MoAlN2 (P3m1), (11-20) surface, 6.0 Å film | HSE06 | ionization potential 4.1 eV
Ti5Nb3C4 (No. 8), neutral Ti monovacancy (site 1 of 4), 24-atom host supercell | r2SCAN | near-Fermi-level density of states (DOS, window half-width ≈ 0.4 eV) 0.568 states/eV per atom
Rh2Pt3 (No. 139), neutral Pt antisite on the Rh site, 45-atom host supercell | r2SCAN | near-Fermi-level density of states (DOS, window half-width ≈ 0.4 eV) 1.524 states/eV per atom
scheelite-type praseodymium(III) arsenate | r2SCAN | average volume per atom 13 Å^3/atom
NiSO4 (Cmcm), neutral S vacancy, 48-atom cell, from the pure elements | PBEsol (remark: not the ground state) | E_f 7.7 eV
LaMnGe (No. 129) | HSEsol (remark: doubtful: the result may owe much to the strain of another method's geometry) | near-Fermi-level density of states (DOS, window half-width ≈ 0.4 eV) 0.465 states/eV per atom | degree of spin polarisation around EF -42.10 %
Ba4H4Se4I3Br (No. 8) | r2SCAN | orientationally averaged effective hole mass (harmonic average) 2.223 m₀ | enthalpy of mixing ΔH_mix from the P63mc end members BaHSeI and BaHSeBr 3.658 meV atom⁻¹
Pb2SSe (P4/nmm), (101) surface, 12.3 Å film | r²SCAN+SOC (remark: doubtful: this method may have relaxed the cell to another structure than the given one) | surface energy 0.3 J/m2
La4YGa5 (No. 123), (110) face, 10.3 Å thick film | r2SCAN | surface energy 0.9 J/m2
TiVRhGa (No. 216) | PBEsol+DMFT | maximum dynamically screened moment of a d shell in the paramagnetic state 2.571 μB | highest instantaneous on-site magnetic moment of the d electrons 2.919 μB
LaRuPd2Al4 (No. 166), neutral interstitial Al, 32-atom host supercell | PBEsol | near-Fermi-level density of states (DOS, window half-width ≈ 0.4 eV) 0.436 states/eV per atom
LiHg2GaTe4 (No. 121) | PBEsol+D3(BJ) | stiffness matrix element C44 20.78 GPa | Poisson's ratio (Hill) 0.358 | longitudinal wave speed cL in a polycrystal 2.961 km s⁻¹ | vt (polycrystal) 1.392 km s⁻¹ | elastic Debye temperature θD 148.6 K